PdAu6Tl (I4/mmm), (114)-oriented surface; r2SCAN; work function Φ: 4.85 eV